{"formula": "monoclinic La4SbP2Se", "sg": "P2/m, no. 10", "xc": "PET-OMAD-S (machine-learned potential)", "enthalpy of formation [eV atom⁻¹]": -1.49}
{"formula": "tetragonal ordered SnS0.5Te0.5", "sg": "P4/mmm, no. 123", "xc": "r2SCAN+rVV10", "enthalpy of formation [eV atom⁻¹]": -0.28}
{"formula": "hexagonal BaRh2Sn intermetallic", "sg": "P6_3/mmc, no. 194", "xc": "OFR2", "remark": "doubtful: it includes the strain energy of another functional's geometry", "enthalpy of formation [eV atom⁻¹]": -0.43}
{"formula": "trigonal SrMgAg2Ga2 intermetallic", "sg": "P-3m1, no. 164", "xc": "PET-OMat-S (machine-learned potential)", "enthalpy of formation [eV atom⁻¹]": -0.32}
{"formula": "tetragonal CaPt2As (calcium platinum arsenide)", "sg": "I-42d, no. 122", "xc": "PET-OMat-S (machine-learned potential)", "enthalpy of formation [eV atom⁻¹]": -0.56}
{"formula": "monoclinic Sc6As4SeS", "sg": "C2, no. 5", "xc": "WC", "remark": "doubtful: it includes the strain energy of another functional's geometry", "enthalpy of formation [eV atom⁻¹]": -1.66}
{"formula": "tetragonal Ba2Ag2Pd2Sb3 (barium silver palladium antimonide)", "sg": "I-4m2, no. 119", "xc": "PET-OMat-S (machine-learned potential)", "enthalpy of formation [eV atom⁻¹]": -0.60}
{"formula": "Sn2Ge9Si5", "sg": "R3m", "xc": "BEEF-vdW", "remark": "doubtful: it includes the strain energy of another functional's geometry", "enthalpy of formation [eV atom⁻¹]": 0.09}
{"formula": "monoclinic V8CrW intermetallic", "sg": "C2/m, no. 12", "xc": "MACE-MPA-0 (machine-learned potential)", "enthalpy of formation [eV atom⁻¹]": -0.04}
{"formula": "BaSrMgH6", "sg": "P3m1", "xc": "RPA@r2SCAN", "enthalpy of formation [eV atom⁻¹]": -0.53}
{"formula": "rhombohedral Ca2Sc3GaB4O14", "sg": "R3, no. 146", "xc": "DFT (PBEsol)", "enthalpy of formation [eV atom⁻¹]": -2.88}
{"formula": "orthorhombic Ni2AgCu6Sn3 intermetallic", "sg": "Imm2, no. 44", "xc": "r2SCAN meta-GGA", "enthalpy of formation [eV atom⁻¹]": 0.04}
{"formula": "orthorhombic ZrZnSnAl intermetallic", "sg": "Pmmm, no. 47", "xc": "DFT-LDA", "enthalpy of formation [eV atom⁻¹]": -0.38}
{"formula": "Pt3HgIn2", "sg": "P4/mmm", "xc": "mBEEF", "enthalpy of formation [eV atom⁻¹]": -0.25}
{"formula": "monoclinic Fe4Pt3Ni2 intermetallic", "sg": "C2/m, no. 12", "xc": "r2SCAN meta-GGA", "remark": "doubtful: it includes the strain energy of another functional's geometry", "enthalpy of formation [eV atom⁻¹]": -0.23}
{"formula": "triclinic ScBiTe3 (scandium bismuth telluride)", "sg": "P-1, no. 2", "xc": "r2SCAN meta-GGA", "enthalpy of formation [eV atom⁻¹]": -0.83}
{"formula": "TaAu6Ni", "sg": "P4/mmm", "xc": "WC", "remark": "doubtful: it includes the strain energy of another functional's geometry", "enthalpy of formation [eV atom⁻¹]": 0.17}
{"formula": "triclinic Na3Cu3P2S8", "sg": "P1, no. 1", "xc": "PET-OMat-S (machine-learned potential)", "enthalpy of formation [eV atom⁻¹]": -0.57}
{"formula": "SnGe2Si3N8", "sg": "Cc", "xc": "r2SCAN meta-GGA", "enthalpy of formation [eV atom⁻¹]": -0.62}
{"formula": "rhombohedral Al2SbBi", "sg": "R-3m, no. 166", "xc": "r2SCAN meta-GGA", "enthalpy of formation [eV atom⁻¹]": 0.12}
{"formula": "tetragonal CaIn2Se4 (calcium indium selenide)", "sg": "P-42m, no. 111", "xc": "PBEsol+D3(BJ)", "enthalpy of formation [eV atom⁻¹]": -0.78}
{"formula": "tetragonal Ti3Ni4 intermetallic", "sg": "I4/mmm, no. 139", "xc": "OFR2", "remark": "doubtful: it includes the strain energy of another functional's geometry", "enthalpy of formation [eV atom⁻¹]": -0.35}
{"formula": "orthorhombic Na2HgSnS2Te2", "sg": "Fmm2, no. 42", "xc": "PET-MAD-S 1.6 (machine-learned potential)", "enthalpy of formation [eV atom⁻¹]": -0.66}
{"formula": "monoclinic NiSn intermetallic", "sg": "C2/m, no. 12", "experimental value": "NiSn (phase not stated): formation enthalpy -62.7 kJ/mol (298 K)", "xc": "DFT (PBEsol)", "enthalpy of formation [eV atom⁻¹]": -0.30}